Relaxed structures from a DFT study of Si on C's site at the C core of the 90° Shockley partial in SiC (F-43m)

They can include metastable forms and reference structures, such as a clean host or a free molecule. Learned potentials proposed many of the starting structures, and made any amorphous part.

The defect in the dipole's cell (C287Si289, charge +2), relaxed in r2SCAN:
576
Lattice="15.0888 -15.1411 0.0158 16.9147 15.1411 -0.0209 0 0 12.3218" pbc="T T T"
Si 17.464 -12.282 0.012
C 8.436 -7.906 0.01
Si 15.606 -7.256 0.006
C 15.641 -5.366 0.005
C 20.936 -5.362 0.007
Si 22.707 -4.769 0.026
Si 6.602 -4.699 0.008
Si 17.426 -4.733 0.005
C 22.774 -2.861 0.027
C 27.883 -2.934 0.026
C 6.528 -2.807 0.005
C 17.525 -2.844 0.004
Si 2.888 -2.195 0.011
Si 14.021 -2.202 0.003
Si 19.309 -2.213 0.006
C 2.628 -0.308 0.033
C 14.274 -0.318 0.004
Si 27.699 0.231 -0.004
Si 0.83 0.321 0.007
Si 6.054 0.363 0.016
C 27.249 2.117 0.003
C 16.262 2.209 -0.002
Si 18.056 2.847 -0.003
Si 29.054 2.821 -0.008
Si 12.816 2.896 -0.001
C 23.537 4.644 0.006
C 18.143 4.735 -0.002
C 12.864 4.763 0.004
Si 25.338 5.306 0.001
Si 14.626 5.374 0.001
Si 19.935 5.362 0.001
C 9.342 7.253 -0.005
C 14.639 7.252 0.004
C 19.962 7.255 -0.002
Si 11.11 7.846 0.018
Si 16.403 7.885 -0.002
Si 21.752 7.886 0
C 11.096 9.72 0.048
C 16.372 9.771 -0.004
C 21.733 9.785 -0.007
Si 12.854 10.339 0.012
Si 18.137 10.408 -0.008
C 18.043 12.297 -0.013
Si 14.516 12.888 -0.004
Si 10.904 0.501 0.138
Si 23.464 2.72 0.07
Si 24.551 -2.313 0.189
C 25.209 -0.491 0.821
Si 8.807 0.507 1.167
C 9.408 -2.738 1.448
C 26.706 -0.521 1.409
C 13.056 -12.944 1.548
C 14.738 -10.408 1.548
C 20.031 -10.361 1.53
Si 16.509 -9.77 1.547
C 11.127 -7.896 1.545
C 16.491 -7.883 1.545
C 21.778 -7.872 1.537
Si 12.928 -7.257 1.547
Si 23.547 -7.289 1.549
Si 18.262 -7.247 1.545
C 12.963 -5.358 1.547
C 18.293 -5.364 1.544
C 7.55 -5.306 1.543
Si 9.366 -4.666 1.506
Si 14.766 -4.732 1.547
Si 20.065 -4.747 1.548
C 20.149 -2.86 1.542
C 14.868 -2.84 1.55
Si 11.33 -2.155 1.526
Si 16.677 -2.204 1.545
C 22.164 -0.371 1.494
C 16.894 -0.317 1.541
Si 18.694 0.32 1.526
Si 30.227 0.307 1.538
C 3.263 2.231 1.534
C 13.636 2.217 1.54
C 18.929 2.206 1.537
C 8.443 2.323 1.466
Si 15.41 2.849 1.541
Si 20.75 2.825 1.547
Si 4.984 2.908 1.516
Si 10.194 2.948 1.524
C 15.489 4.735 1.54
C 20.829 4.718 1.541
C 26.238 4.653 1.535
C 10.216 4.8 1.537
Si 6.696 5.407 1.507
Si 11.987 5.377 1.542
Si 17.265 5.37 1.539
C 22.665 7.242 1.538
C 17.29 7.259 1.539
Si 13.755 7.863 1.547
Si 19.069 7.894 1.537
C 19.045 9.788 1.534
Si 15.48 10.386 1.541
Si 20.826 10.431 1.532
C 15.397 12.271 1.535
Si 17.135 12.927 1.53
C 16.921 14.818 1.529
Si 14.824 -12.294 1.551
Si 11.13 -9.809 1.552
Si 7.542 -7.238 1.553
C 23.549 -5.433 1.557
Si 25.303 -4.845 1.628
C 3.833 -2.814 1.554
Si 27.017 -2.364 1.587
Si 21.918 -2.261 1.563
Si 5.617 -2.144 1.567
C 5.344 -0.256 1.613
C 11.744 -0.303 1.589
Si 3.491 0.345 1.565
Si 13.483 0.325 1.56
C 24.357 2.105 1.64
Si 26.266 2.725 1.558
Si 22.64 5.322 1.557
C 11.992 7.244 1.554
C 13.729 9.739 1.553
C 25.291 -2.997 1.72
Si 23.904 0.243 1.926
C 9.084 -0.278 2.891
Si 8.599 -2.106 3.02
C 29.323 -0.343 3.031
Si 21.318 0.277 3.029
Si 27.474 0.26 3.001
Si 7.575 2.951 3.015
C 7.578 4.808 3.042
C 15.719 -12.927 3.09
Si 17.47 -12.284 3.093
C 12.052 -10.425 3.087
C 17.396 -10.4 3.087
Si 13.838 -9.781 3.087
Si 19.151 -9.757 3.081
C 8.44 -7.889 3.091
C 13.824 -7.889 3.085
C 19.133 -7.883 3.083
Si 15.608 -7.255 3.085
Si 20.895 -7.27 3.08
Si 10.236 -7.233 3.082
C 15.645 -5.366 3.084
C 20.906 -5.409 3.085
C 10.255 -5.308 3.069
Si 22.67 -4.842 3.092
Si 12.078 -4.706 3.087
Si 17.428 -4.733 3.084
Si 6.654 -4.639 3.09
C 22.681 -3.013 3.09
C 27.883 -2.926 3.121
C 12.158 -2.808 3.097
C 17.53 -2.845 3.082
C 6.65 -2.672 3.09
Si 2.882 -2.198 3.09
Si 14.012 -2.193 3.092
Si 19.314 -2.219 3.08
C 2.639 -0.307 3.091
C 14.273 -0.309 3.116
C 19.528 -0.329 3.061
Si 0.847 0.323 3.08
Si 10.853 0.345 3.09
Si 16.069 0.325 3.094
C 11.006 2.238 3.059
C 16.265 2.213 3.08
C 21.639 2.164 3.092
C 27.252 2.155 3.063
C 5.821 2.355 3.069
Si 29.044 2.821 3.062
Si 12.779 2.852 3.075
Si 18.059 2.851 3.077
C 12.842 4.733 3.081
C 18.147 4.741 3.077
C 23.537 4.684 3.117
Si 25.348 5.33 3.082
Si 9.34 5.401 3.073
Si 14.614 5.359 3.08
Si 19.94 5.371 3.079
C 14.632 7.239 3.084
C 9.339 7.259 3.081
C 19.973 7.27 3.076
Si 11.112 7.84 3.1
Si 16.399 7.879 3.08
Si 21.768 7.908 3.076
C 11.104 9.696 3.127
C 16.371 9.766 3.079
C 21.765 9.827 3.07
Si 12.848 10.339 3.101
Si 18.135 10.406 3.074
C 18.042 12.294 3.069
Si 14.498 12.906 3.069
Si 6.017 0.504 3.216
Si 23.512 2.771 3.171
Si 24.363 -2.351 3.268
C 23.831 -0.511 3.746
Si 8.105 0.513 4.251
C 22.292 -0.495 4.413
C 8.434 2.325 4.55
C 13.046 -12.942 4.624
Si 14.818 -12.299 4.629
C 14.737 -10.409 4.628
C 20.029 -10.358 4.631
Si 11.153 -9.779 4.626
Si 16.507 -9.772 4.627
C 11.14 -7.876 4.621
C 16.49 -7.885 4.626
C 21.779 -7.873 4.621
Si 18.259 -7.252 4.622
Si 23.547 -7.282 4.636
Si 7.542 -7.229 4.631
Si 12.937 -7.248 4.624
C 12.971 -5.354 4.622
C 18.288 -5.371 4.625
C 23.55 -5.421 4.644
C 7.55 -5.303 4.63
Si 20.058 -4.762 4.622
Si 9.364 -4.665 4.621
Si 14.773 -4.73 4.624
C 20.134 -2.886 4.623
C 3.817 -2.832 4.624
C 14.88 -2.841 4.625
C 9.4 -2.738 4.618
Si 21.901 -2.323 4.609
Si 26.984 -2.282 4.633
Si 16.687 -2.203 4.622
Si 5.583 -2.145 4.628
C 26.76 -0.387 4.555
C 16.919 -0.316 4.621
Si 3.43 0.337 4.65
Si 13.414 0.339 4.649
Si 18.713 0.323 4.601
Si 30.185 0.307 4.584
C 3.256 2.231 4.623
C 13.622 2.221 4.621
C 18.929 2.212 4.613
Si 15.405 2.848 4.617
Si 20.748 2.835 4.61
Si 26.345 2.813 4.626
Si 4.979 2.913 4.621
Si 10.188 2.903 4.598
C 15.485 4.734 4.62
C 20.827 4.73 4.618
C 26.279 4.711 4.614
C 10.212 4.772 4.609
Si 6.698 5.404 4.594
Si 11.982 5.364 4.624
Si 17.263 5.369 4.617
Si 22.632 5.359 4.63
C 11.992 7.23 4.634
C 17.289 7.257 4.619
C 22.66 7.266 4.62
Si 13.755 7.856 4.627
Si 19.068 7.891 4.617
C 13.733 9.729 4.63
C 19.042 9.781 4.613
Si 15.479 10.389 4.618
Si 20.821 10.422 4.611
C 15.393 12.279 4.609
Si 17.132 12.93 4.607
C 16.91 14.822 4.593
Si 25.311 -4.835 4.675
C 25.295 -2.978 4.729
Si 11.288 -2.156 4.651
C 5.17 -0.283 4.684
C 11.559 -0.27 4.696
C 24.558 2.146 4.712
Si 25.014 0.264 4.921
C 7.828 -0.284 5.96
Si 21.467 0.28 6.033
C 10.271 -5.331 6.149
Si 8.321 -2.138 6.093
C 19.606 -0.328 6.1
C 29.375 -0.344 6.132
Si 16.065 0.325 6.148
Si 27.587 0.261 6.089
C 21.671 2.174 6.121
C 5.873 2.26 6.145
Si 7.585 2.938 6.103
Si 18.056 2.85 6.148
C 7.577 4.797 6.129
Si 9.341 5.389 6.148
C 18.045 12.297 6.149
Si 14.497 12.902 6.144
C 15.714 -12.927 6.172
Si 17.464 -12.282 6.174
C 12.055 -10.418 6.168
C 17.396 -10.394 6.169
Si 13.841 -9.777 6.169
Si 19.149 -9.738 6.163
C 8.442 -7.882 6.172
C 13.824 -7.884 6.167
C 19.139 -7.862 6.164
Si 15.61 -7.253 6.167
Si 10.242 -7.239 6.161
Si 20.906 -7.249 6.161
C 15.645 -5.362 6.167
C 20.931 -5.37 6.167
Si 22.701 -4.781 6.178
Si 6.604 -4.695 6.17
Si 12.089 -4.716 6.161
Si 17.43 -4.731 6.164
C 22.762 -2.889 6.183
C 27.871 -2.927 6.164
C 6.529 -2.805 6.167
C 12.189 -2.826 6.161
C 17.535 -2.841 6.164
Si 2.888 -2.195 6.173
Si 14.023 -2.199 6.163
Si 19.326 -2.213 6.151
C 2.627 -0.308 6.197
C 14.275 -0.315 6.162
Si 0.828 0.322 6.17
Si 6.055 0.363 6.178
C 16.261 2.212 6.156
C 27.271 2.153 6.157
C 11.063 2.348 6.154
Si 23.523 2.799 6.164
Si 29.054 2.83 6.151
Si 12.814 2.897 6.161
C 18.143 4.738 6.157
C 23.538 4.704 6.164
C 12.863 4.763 6.166
Si 25.349 5.34 6.152
Si 14.625 5.374 6.163
Si 19.935 5.367 6.155
C 9.341 7.25 6.159
C 14.639 7.251 6.167
C 19.963 7.258 6.158
Si 11.112 7.837 6.173
Si 16.403 7.885 6.16
Si 21.752 7.894 6.16
C 11.099 9.702 6.192
C 16.373 9.771 6.158
C 21.734 9.79 6.155
Si 12.848 10.342 6.162
Si 18.138 10.409 6.154
Si 24.532 -2.331 6.3
Si 10.903 0.502 6.3
C 25.081 -0.518 6.722
Si 8.807 0.508 7.33
C 26.601 -0.508 7.482
C 9.409 -2.736 7.61
C 22.136 -0.352 7.646
Si 18.708 0.32 7.645
C 8.443 2.323 7.628
C 13.056 -12.941 7.706
Si 14.823 -12.295 7.711
C 14.739 -10.407 7.709
C 20.032 -10.359 7.692
Si 11.134 -9.803 7.706
Si 16.509 -9.768 7.708
C 11.129 -7.891 7.705
C 16.494 -7.881 7.707
C 21.778 -7.868 7.7
Si 12.93 -7.255 7.707
Si 23.546 -7.288 7.712
Si 7.543 -7.233 7.715
Si 18.264 -7.244 7.704
C 12.965 -5.355 7.708
C 18.298 -5.36 7.706
C 23.549 -5.423 7.723
C 7.551 -5.303 7.707
Si 9.367 -4.664 7.668
Si 14.768 -4.73 7.707
Si 20.068 -4.739 7.702
C 20.157 -2.851 7.704
C 3.833 -2.814 7.717
C 14.871 -2.838 7.709
Si 27.012 -2.339 7.703
Si 11.331 -2.155 7.688
Si 16.681 -2.203 7.699
Si 21.92 -2.238 7.691
Si 5.618 -2.144 7.729
C 11.745 -0.302 7.75
C 16.904 -0.316 7.682
Si 3.492 0.346 7.726
Si 13.484 0.326 7.719
Si 30.193 0.308 7.674
C 3.264 2.232 7.695
C 13.637 2.218 7.701
C 18.936 2.205 7.68
C 24.369 2.165 7.739
Si 26.277 2.741 7.682
Si 15.411 2.849 7.7
Si 20.758 2.827 7.668
Si 4.985 2.909 7.678
Si 10.194 2.948 7.686
C 15.489 4.735 7.702
C 20.832 4.721 7.691
C 26.242 4.665 7.69
C 10.216 4.8 7.699
Si 22.636 5.341 7.705
Si 6.697 5.409 7.669
Si 11.987 5.376 7.705
Si 17.266 5.37 7.699
C 11.992 7.242 7.715
C 17.291 7.259 7.7
C 22.663 7.253 7.703
Si 13.754 7.865 7.707
Si 19.07 7.894 7.698
C 13.726 9.744 7.708
C 19.046 9.787 7.696
Si 15.478 10.39 7.697
Si 20.826 10.431 7.695
C 15.388 12.276 7.686
Si 17.128 12.929 7.686
C 16.9 14.82 7.683
Si 25.318 -4.884 7.761
C 25.312 -3.03 7.821
C 5.344 -0.256 7.776
Si 23.9 0.326 7.813
C 9.085 -0.278 9.054
Si 27.428 0.245 9.135
C 12.044 -10.436 9.246
C 17.399 -10.395 9.248
Si 13.836 -9.785 9.247
Si 19.155 -9.751 9.242
C 13.821 -7.893 9.246
C 19.14 -7.87 9.244
Si 15.607 -7.257 9.246
Si 20.905 -7.255 9.242
Si 10.233 -7.24 9.241
C 15.644 -5.367 9.246
C 20.921 -5.375 9.249
C 10.254 -5.313 9.231
Si 12.077 -4.709 9.247
Si 17.428 -4.733 9.245
C 17.527 -2.845 9.242
Si 2.88 -2.198 9.25
Si 19.307 -2.216 9.237
Si 8.599 -2.107 9.182
C 2.635 -0.306 9.248
C 19.479 -0.327 9.204
C 29.296 -0.345 9.176
Si 0.841 0.324 9.231
Si 16.077 0.323 9.245
Si 21.226 0.307 9.162
C 27.236 2.136 9.205
C 11.008 2.238 9.22
C 16.27 2.21 9.237
C 21.614 2.178 9.235
C 5.821 2.357 9.23
Si 18.064 2.845 9.229
Si 29.044 2.811 9.216
Si 12.781 2.852 9.237
Si 7.576 2.952 9.177
C 12.843 4.734 9.244
C 18.15 4.736 9.236
C 7.579 4.811 9.204
Si 25.341 5.316 9.233
Si 9.341 5.402 9.234
Si 14.615 5.359 9.242
Si 19.942 5.366 9.236
C 14.631 7.241 9.245
C 9.341 7.264 9.243
C 19.973 7.266 9.237
Si 16.399 7.879 9.24
Si 21.768 7.905 9.241
C 16.368 9.767 9.237
C 21.765 9.825 9.235
Si 18.134 10.405 9.234
C 18.038 12.294 9.226
Si 14.495 12.908 9.218
C 15.72 -12.926 9.251
Si 17.471 -12.281 9.254
C 8.438 -7.901 9.253
Si 22.687 -4.816 9.257
Si 6.654 -4.641 9.253
C 22.717 -2.907 9.262
C 27.872 -2.912 9.261
C 12.158 -2.811 9.257
C 6.649 -2.673 9.253
Si 14.012 -2.194 9.251
C 14.278 -0.311 9.272
Si 10.855 0.345 9.252
Si 23.471 2.775 9.259
C 23.53 4.675 9.27
Si 11.115 7.838 9.262
C 11.104 9.7 9.286
Si 12.85 10.345 9.253
Si 24.475 -2.532 9.353
Si 6.017 0.506 9.377
Si 23.689 -0.012 10.109
Si 8.106 0.513 10.412
C 22.017 -0.402 10.691
Si 30.188 0.302 10.732
C 8.435 2.326 10.711
C 16.911 14.822 10.745
C 13.039 -12.949 10.783
Si 14.817 -12.301 10.789
C 14.734 -10.413 10.789
C 20.031 -10.354 10.791
Si 11.142 -9.807 10.787
Si 16.507 -9.772 10.788
C 11.127 -7.898 10.782
C 16.49 -7.885 10.787
C 21.782 -7.863 10.782
Si 12.93 -7.26 10.785
Si 23.55 -7.275 10.798
Si 7.54 -7.242 10.794
Si 18.261 -7.247 10.785
C 12.965 -5.363 10.782
C 18.291 -5.365 10.786
C 23.556 -5.401 10.805
C 7.549 -5.312 10.791
Si 25.322 -4.845 10.846
Si 9.363 -4.67 10.782
Si 14.768 -4.735 10.785
Si 20.059 -4.747 10.791
C 20.137 -2.868 10.787
C 3.815 -2.833 10.784
C 14.875 -2.846 10.785
C 9.4 -2.741 10.779
Si 21.891 -2.272 10.808
Si 27.034 -2.302 10.812
Si 11.288 -2.158 10.812
Si 16.681 -2.206 10.784
Si 5.582 -2.146 10.789
C 26.865 -0.416 10.777
C 5.169 -0.283 10.842
C 16.907 -0.32 10.783
Si 3.428 0.337 10.808
Si 13.419 0.337 10.809
Si 18.691 0.32 10.773
C 24.452 1.999 10.833
C 3.257 2.232 10.784
C 13.626 2.219 10.781
C 18.924 2.205 10.775
Si 26.352 2.749 10.759
Si 15.409 2.845 10.777
Si 20.734 2.835 10.779
Si 4.98 2.915 10.781
Si 10.189 2.903 10.759
C 15.487 4.732 10.781
C 20.824 4.724 10.781
C 26.245 4.652 10.775
C 10.213 4.772 10.769
Si 22.63 5.335 10.797
Si 6.699 5.409 10.754
Si 11.982 5.366 10.786
Si 17.266 5.365 10.777
C 11.991 7.236 10.798
C 22.66 7.248 10.785
C 17.289 7.254 10.779
Si 13.755 7.859 10.787
Si 19.068 7.888 10.777
C 13.729 9.736 10.789
C 19.041 9.779 10.773
Si 15.479 10.389 10.777
Si 20.82 10.421 10.773
C 15.389 12.279 10.765
Si 17.132 12.929 10.764
C 25.318 -2.945 10.901
C 11.563 -0.272 10.856
Si 25.303 0.221 11.478
C 7.827 -0.285 12.12
C 15.713 -12.928 12.332
C 12.045 -10.431 12.33
C 17.396 -10.394 12.329
Si 13.837 -9.783 12.33
Si 19.15 -9.737 12.324
C 13.819 -7.891 12.327
C 19.14 -7.86 12.325
Si 10.235 -7.253 12.323
Si 20.909 -7.244 12.324
C 10.267 -5.341 12.31
Si 12.085 -4.722 12.323
C 12.187 -2.83 12.322
Si 8.32 -2.14 12.253
C 29.446 -0.357 12.311
C 19.54 -0.326 12.308
Si 16.064 0.322 12.318
Si 21.347 0.294 12.293
C 21.622 2.168 12.312
C 5.873 2.26 12.305
C 11.064 2.348 12.314
Si 7.586 2.939 12.263
C 7.578 4.799 12.288
Si 9.342 5.391 12.307
